SrY₂Te₄ (strontium yttrium telluride) (P2/m) / r²SCAN+rVV10 / net magnetization 0.00 μ_B/atom
KTlWO₄ (potassium thallium tungsten oxide) (Pnma) / r²SCAN+rVV10 / net magnetization 0.00 μ_B/atom
Li2CrF6 (P42/mnm) / r²SCAN+U (remark: the magnetic order is undecided) / net magnetization 0.22 μ_B/atom
Ca5Ti2As6 (Pbam) / r2SCAN / net magnetization 0.00 μ_B/atom
hafnium carbodiimide (Hf(CN₂)₂) (Pn3̄m) / r²SCAN+rVV10 / net magnetization 0.00 μ_B/atom
YMgAg intermetallic (P6̄2m) / r2SCAN / net magnetization 0.00 μ_B/atom
SrPdAs₂ (strontium palladium arsenide) (Cmcm) / r²SCAN+rVV10 / net magnetization 0.00 μ_B/atom
PbI4 (R-3m) / rev-vdW-DF2 / net magnetization 0.00 μ_B/atom
Lu2CBr2 (R-3m) / r²SCAN+D4 / net magnetization 0.00 μ_B/atom
NaLi₃MoO₅ (sodium lithium molybdenum oxide) (Cc) / r²SCAN+rVV10 / net magnetization 0.00 μ_B/atom
Zr2O2TeS (P4mm) / r2SCAN / net magnetization 0.00 μ_B/atom
Bi2 Br4 Hg1 Se2 (P2₁/c) / PBEsol / net magnetization 0.00 μ_B/atom
Rb₂Hg₃Se₄ (rubidium mercury selenide) (C222) / r²SCAN+rVV10 / net magnetization 0.00 μ_B/atom
rubidium niobate (RbNbO₃) (P4mm) / r²SCAN+rVV10 / net magnetization 0.00 μ_B/atom
Cs₂RbCoCl₆ (cesium rubidium cobalt chloride) (Fm3̄m) / r²SCAN+rVV10 / net magnetization 0.00 μ_B/atom
W₇ReAlSi₃ (tungsten rhenium aluminum silicide) (C2) / r2SCAN / net magnetization 0.00 μ_B/atom
Zr₂Pt₃AgSb₃ (zirconium platinum silver antimonide) (Imm2) / r²SCAN+rVV10 / net magnetization 0.00 μ_B/atom
P1 Si1 Ta4 (P4/mcc) / r2SCAN / net magnetization 0.00 μ_B/atom
Cd1 K1 N3 O6 (R3) / r2SCAN / net magnetization 0.00 μ_B/atom
Cr1 Ge1 Na1 S4 (Pm) / r2SCAN / net magnetization 0.00 μ_B/atom
Ba2 Cl1 N1 (R3̄m) / r2SCAN / net magnetization 0.00 μ_B/atom
AlB2-type tungsten diboride / r2SCAN / net magnetization 0.00 μ_B/atom
Ti₃ZnAl intermetallic (Cmmm) / r2SCAN / net magnetization 0.00 μ_B/atom
LiCa₂CuSb₄ (lithium calcium copper antimonide) (P4̄m2) / PBEsol / net magnetization 0.00 μ_B/atom